{"formula": "Ge(110), with one H on each top Ge atom", "case": "etch step (*Ge)GeF3 + F(g) → *Ge• + GeF4(g) (F• breaking the last Ge-Ge back bond; once the site has reacted with 2 HF), 1.36 nm² cell", "xc": "r²SCAN+rVV10", "remark": "this method missed its lab check on barriers; no saddle was found; semilocal DFT tends to lower or remove radicals' barriers", "energy barrier from the start of the reaction path [eV]": 0.00, "overall activation energy with desorption included, taken as the largest climb from any state to a later one [eV]": 0.31}
{"formula": "LuSi", "sg": "Cmcm", "case": "interstitial N next to a vacancy of Lu, in a hole beside the vacant site", "xc": "LAK + defect scattering theory", "remark": "not checked against measurements; probably only metastable against splitting into two defects", "average residual resistivity per at.% over crystal directions, dilute limit [μΩ cm per at.%]": 65.3}
{"formula": "Ag_i in a-SiBCN:H (8% H)", "case": "charge +1, mean over cells", "xc": "PBEsol on r²SCAN geometries", "remark": "not checked against measurements; the glass is a bond-switching model; the guest binds to a flaw of the glass in some cells; the glass settles at the lowest site, which raises the barrier", "barrier to diffuse 10 Å from its lowest-energy site [eV]": 1.54}
{"formula": "reaction Sc(Me-amd)3* → Sc(CH3NC(CH3)NCH2)(Me-amd)2* + H* on Al/Sc-terminated Al3Sc(111) precovered with 10.3 Sc per nm²", "case": "2.03 nm² cell, Me-amd: N,N'-dimethylacetamidinate", "xc": "rev-vdW-DF2", "remark": "this method missed its lab check on clean surfaces' barriers; the barrier may be too high, as the path starts above the reactants' lowest state; the surface itself rearranges; it binds differently on the clean surface", "ΔEa,app (covered − clean), with gas-phase reference states [eV]": -4.76}
{"formula": "OCHCHCO(a) → OCCHCO(a) + H(a) on the Rh(100) facet", "xc": "harmonic transition-state theory on optB88-vdW//rev-vdW-DF2", "remark": "the same calculation in rev-vdW-DF2 missed its lab check on barriers", "log₁₀ of the forward rate constant kf (s⁻¹) at 200 °C": 7.2, "log₁₀ of the forward rate constant kf (s⁻¹) at 300 °C": 8.3, "log₁₀ of the forward rate constant kf (s⁻¹) at 400 °C": 9.2, "log10 of the backward rate constant in site⁻¹ s⁻¹ at 300 °C and unit coverages": 7.9, "log10 of the reaction probability per incident gas molecule at 300 °C": 0.0}
{"formula": "diamond cubic Si", "sg": "Fd-3m", "case": "Te on Si's site next to Zn on Si's site, charge +1, spin 1/2, about Cs symmetry, nucleus: Si with 4 Si at 2.36 to 2.37 Å, 3.8 Å from the atom with the most spin, mean of 2 alike", "xc": "DD-PBE0 on HSE06 geometries", "remark": "probably depends on the cell's size; the isotropic part lacks core polarization", "²⁹Si a_iso [MHz]": -5.73, "axial component b of the ²⁹Si hyperfine tensor (A∥ = a + 2b) [MHz]": -3.75}
{"formula": "reaction Al(CH3CH(CH2)CH3)2(dmap)* → Al(CH3CH(CH2)CH3)(dmap)* + CH3CH(CH2)CH3* on Al/Cu-terminated η2-CuAl(001) (axes b < c < a)", "case": "dmap: 1-dimethylamino-2-propoxide", "xc": "rev-vdW-DF2", "Al–C distance in the transition state, breaking bond [Å]": 2.86, "ν_imag of the transition state (magnitude, slab frozen) [cm⁻¹]": 77, "net adsorbate charge at the transition state from Bader analysis [e]": -0.58, "zero-point energy contribution to the forward activation barrier [eV]": 0.00}
{"formula": "InGaZnO₄ (amorphous, quench rate = 3 K/ps)", "case": "O atom (neighbours Zn at 1.97 Å (which has 4 O), Zn at 2.13 Å (5 O), In at 2.18 Å (6 O), In at 2.21 Å (5 O)), defect-free, quenched sample 8, 1 eV broadening, energy scale calibrated to ZnO's measured peak", "xc": "LAK with a full core hole on r²SCAN geometries", "remark": "not checked against measurements; a learned potential made the glass", "O K-edge XANES peak height (absolute cross section, peak 1 of 3) [Mb]": 1.31, "O K-edge absorption cross section at the 2nd of 3 peaks [Mb]": 0.53, "maximum cross-section of the 3rd of 3 peaks in the O K-edge absorption spectrum [Mb]": 0.44}
{"formula": "(10-10) surface of AlN with one NH₂ group bonded to each outermost aluminum and one hydrogen atom to each outermost nitrogen", "case": "band of the C-C stretch of CH3 bonded to C (mixed with the N-C stretch of CH2 bonded to C and N; rock of CH3 bonded to C; the lower in wavenumber of 2 such; 3 modes per cell) at the reacting site after the step N-H* + Hf(NEtMe)4 → N-Hf(NEtMe)3* + HNEtMe, 0.9 nm² cell", "xc": "rev-vdW-DF2", "remark": "the product may have lower forms", "intensity-weighted ⟨ν̃_harm⟩ [cm⁻¹]": 863}
{"formula": "hexagonal lanthana", "case": "Y(La), charge -1, spin 1/2, about Cs symmetry, nucleus: La with 7 O at 2.30 to 2.76 Å, 6.74 Å from the atom with the most spin", "xc": "HSE06 hybrid DFT", "remark": "hardly checked against measurements for such a metal; the defect's images may have set the spin's place; the orbital term is left out, and may be large; the isotropic part lacks core polarization", "lanthanum-139 principal hyperfine constant closest to zero [MHz]": 16.2, "principal ¹³⁹La hyperfine coupling of second-largest magnitude [MHz]": 16.7, "eigenvalue of the ¹³⁹La hyperfine interaction tensor with the largest absolute value [MHz]": 17.2}
{"formula": "monoclinic HfO2", "sg": "P21/c", "case": "W on Hf's site next to interstitial H, charge 0, C1 symmetry, local vibrational mode: the 2nd highest of 3, a bend or wag of H across its bond to W", "xc": "r2SCAN meta-GGA", "Δω_harm (H→D at the defect) [cm⁻¹]": -344.3, "harmonic frequency ratio r = ω(H)/ω(D) for deuterium substitution of the defect's hydrogen": 1.377}
{"formula": "alpha-quartz silica", "sg": "P3₂21", "case": "Hᵢ–V(O) pair, net spin 0 μB at charge +3 and 1 μB at charge +2", "xc": "r2SCAN meta-GGA", "remark": "one charge is never the lowest (negative U); the pair isn't bound at some charges; an unsure charge correction; such energies were too low in their lab check", "optical ionization energy (vertical) for electron detrapping from charge +2 [eV]": 6.32, "photon energy of vertical emission on hole capture at charge +2, if radiative [eV]": 0.29}
{"formula": "H₂O₂-mediated Sc-N cleavage of cluster ScF₂(H₂O)-NHSc(OH)₂(H₂O) (modelling ScN) in aqueous solution, O-O bond kept", "case": "3 further explicit waters, etchant at 1 mol/L, a path on which the metal first binds the new group", "xc": "r²SCAN-D4/SMD//B3LYP-D4", "remark": "this method missed its lab check; the change with temperature is unreliable; the metal has fewer neighbors than in many solids, so may react far more easily than its film; the metal may hold too few waters; ωB97M-V's barriers on metals are below measured ones; forms with a further bridge, which can be much lower, were left out", "log10(k_Eyring/s⁻¹) per bond at 80 °C with 1 mol/L etchant": 7.7}
{"formula": "amorphous LaAlO₃ network", "case": "reaction Al-O + HCl → Al-Cl + H-O of one molecule with one Al-O bond, at one 1.76 Å bond picked as typical, with the attacked Al bonded to 4 O, and the leaving O to 2 Al and 1 La at angles of 120° and 134° to the bond", "xc": "r²SCAN+rVV10", "remark": "a learned potential made the glass", "calculated band gap at Γ of the host cell before the molecule is added [eV]": 3.95}
{"formula": "added Ta atom in a-Ni₅₅W₄₅", "case": "relaxed from the largest voids, mean over sites", "xc": "r2SCAN meta-GGA", "remark": "a learned potential made the glass", "atoms-in-molecules (AIM) charge on Ta in its relaxed site [e]": 1.10, "Bader volume of Ta at rest [Å^3]": 13.5, "m_Ta at the local minimum [μB]": 0, "nearest-neighbour distance from Ta at its equilibrium position [Å]": 2.48}
{"formula": "4H-silicon carbide", "case": "O(C)–Mg(Si) pair, 4H polytype, charge -1, Cs symmetry, local vibrational mode: the only one, in a phonon gap", "xc": "RPBE at r²SCAN's lattice", "remark": "its lab check passed, but had no case like this", "mode frequency (harmonic) [cm⁻¹]": 621}
{"formula": "InAlP₂", "sg": "P-4m2", "case": "O(P)", "xc": "r²SCAN with HSE06 band edges", "remark": "this method missed its lab check on levels", "zero-phonon line (ZPL) for electron capture at q = +1 [eV]": 1.14, "dFC (electron capture, initial charge state +1) [eV]": 0.43, "mean energy of the phonons coupled to electron capture by a center of charge +1 [meV]": 28, "lower-bound Huang-Rhys factor for capture of an electron by the defect with charge +1": 15.4, "classical activation energy for non-radiative electron capture by a centre of charge +1 [eV]": 0.28, "PL FWHM (300 K, electron capture, initial charge +1) [eV]": 0.37}
{"formula": "Be-Ge co-doped h-BN-like AlN (12.5% Be, 12.5% Ge of cation sites), constrained to be planar", "case": "stress-free, one quasi-random Al36Be6Ge6N48 cell", "xc": "DFT (PBEsol)", "remark": "not checked against measurements", "lattice constant a [Å]": 3.248, "unit-cell parameter c [Å]": 4.245}
{"formula": "fivefold site of ScF₃(100)", "case": "ligand transfer F* + AlCl(CH3)2 → CH3* + AlFCl(CH3), which hands CH3 to a top Sc atom (originally bonded to 5 F; already with 2 CH3 in place of as many F), 1.62 nm² cell", "xc": "r²SCAN+rVV10", "remark": "not checked against measurements", "reactant adsorption energy before reaction (negative means binding) [eV]": -2.48}
{"formula": "elementary step CH₃CCH₂* → CH₃CCH* + H* at the Si/Ti-terminated (0001) surface of Ti₅Si₃", "xc": "rev-vdW-DF2", "remark": "not checked against measurements; the program warned about an electronic state", "ΔEr (each adsorbed species calculated separately) [eV]": -1.91}
{"formula": "thermal ALD of CoSi2 on Co/Si-terminated CoSi2(110) from Co(Me-amd)2, then SiH4", "case": "doses: 10 Pa for 2 s then 100 Pa for 10 s, with 5 s purges, Me-amd: N,N'-dimethylacetamidinate", "xc": "a mean-field microkinetic model on rev-vdW-DF2 (worse than guessing on published processes)", "remark": "this model missed its lab check; the model has no sink for the precursor's carbon, so any that stays limits growth; no growth of CoSi2, with solid C favoured; that may be false, as this functional puts deposition too far uphill; not yet steady", "net areal density of Co atoms added per cycle at 100 °C [atoms/nm²]": 0.019, "net areal density of Si atoms added per cycle at 100 °C [atoms/nm²]": 0.038}
{"formula": "reaction HfBr4* + Si* → HfBr3* + SiBr* on Si-terminated HfSi(210) (axes b < c < a)", "xc": "optB88-vdW//rev-vdW-DF2", "remark": "this method puts whole depositions too far uphill", "ΔEr (each adsorbed species calculated separately) [eV]": 0.35}
{"formula": "octafluorocyclobutane adsorbed on bare Cu(100)", "case": "coverage 0.99 per nm², intact", "xc": "r²SCAN+rVV10", "closest-contact distance between adsorbate F and surface Cu atoms not bonded to each other [Å]": 2.99}
{"formula": "non-crystalline La₂O₃ layer over a non-crystalline HfO₂ underlayer", "case": "O atom (bonded to 3 La at 2.26 to 2.37 Å; 3.8 Å from the defect's centre; 6.2 Å into the amorphous La2O3 from the interface) at an O vacancy (charge +1; spin moment 1 μB; 3.5 Å into the amorphous La2O3 from the interface) in a stack", "xc": "r²SCAN ΔSCF on HSE06 geometries", "remark": "atoms' shifts narrowly missed their lab check; one small model of the interface; the mean of any spin-split line", "O 1s core-level shift relative to the same atom in the defect-free structure [eV]": 0.01}